Within r²SCAN on HSE06 geometries, selenium at the oxygen position in baddeleyite (ZrO2) (charge +1, spin 1/2, on the O site with 3 Zr at a mean 2.09 Å, about C1 symmetry, nucleus: O with 3 Zr at 2.06 to 2.27 Å, 2.42 Å from the atom with the most spin) (remark: this charge is never the stable one) is found to have a nuclear quadrupole coupling constant of ¹⁷O of -2.19 MHz and a spin-up minus spin-down electron count in the atom's Voronoi cell of 0.219 electrons.